First-principles data

* monoclinic La₄Y₂O₉ in C2/m, biaxially strained by +3% in the (001) plane, cell otherwise fixed: MACE-MPA-0 (machine-learned potential) strain energy 18.67 meV atom⁻¹, ⟨σ_∥⟩ (tension positive) 5.797 GPa
* orthorhombic Gd₄Ir₃Ge₈ in Pmm2: PBE+U unit cell dimension a 4.277 Å, lattice constant b 4.294 Å, c 16.76 Å
* orthorhombic Li₈TiGeO₈ in Amm2: SevenNet-0 (machine-learned potential) (remark: without LO-TO splitting) top zone-centre optical mode 740 cm^-1
* tetragonal InAl₃As₄ in P4̄m2: DFT-PBE lowest q = 0 optical phonon frequency ν_opt (minus sign if imaginary) 56.78 cm^-1
* orthorhombic NbSnS₄ in Cmmm: DFT-PBE DOS within ~0.2 eV of E_F 0.324 states/eV per atom
* cubic ThS (thorium monosulfide) in Fm3̄m: DFT-r2SCAN DOS within ~0.2 eV of E_F 0.597 states/eV per atom, average electron speed at the Fermi level 6.204 10⁵ m/s, modulus of rigidity (Hill average) 40.15 GPa, Hill-averaged Young's modulus 108.7 GPa, elastic stiffness constant C11 301.4 GPa, elastic stiffness constant C12 34.89 GPa
* rhombohedral GaAlO₃ in R3c, biaxial ε_∥ = +1.6%, (0001) plane: DFT-PBE strain component in the direction normal to (0001) -0.908 %
* In₂SeS, sheet, strained +0.5% along both in-plane axes: HSE06@PBE theoretical direct gap E_g,dir 2.258 eV
* NaMnP in P4/nmm: revPBE (remark: doubtful: it includes the strain energy of another functional's geometry) formation energy -0.4 eV/atom
* trigonal MgGeN₂ (magnesium germanium nitride) in P3m1, biaxial ε_∥ = -0.75%, (0001) plane: PBE+D3(BJ) strain energy 1.466 meV atom⁻¹, ⟨σ_∥⟩ (tension positive) -2.439 GPa
* MnFePtCo5 in Pmmm: DFT-PBE distance from Pt to its farthest first-shell neighbor 2.617 Å
* orthorhombic In₂BiBr in Imm2: PET-OMat-S (machine-learned potential) (remark: doubtful: it relaxed to a cell whose proportions differ from the given one's by over 8%) average volume per atom 32 Å3/atom
* trigonal VSn₂S₃Se₃ in P3m1, [11̄00] axis strained uniaxially by -2.4%: PBE+D3(BJ) DOS within ~0.2 eV of E_F 0.221 states/eV per atom, spin polarisation in the vicinity of the Fermi level 72.47 %, maximum atom-resolved spin moment 1.218 Bohr magnetons, strain energy 4.070 meV atom⁻¹, uniaxial stress (+ tensile, − compressive) -2.493 GPa
* monoclinic PtPdIn₂ in C2/m: PET-OMAD-S (machine-learned potential) (remark: without LO-TO splitting) top zone-centre optical mode 194 cm^-1
* rock-salt cesium iodide, biaxial ε_∥ = +3%, (001) plane: PBE+D3(BJ) m_e* 0.36 m₀ [lab value: unstrained CsI (CsCl type, Pm-3m): electron mass 0.96 m_e (polaron mass)]
* orthorhombic CoNiGeSi in Pmn2₁: DFT (LDA) average volume per atom 12 Å3/atom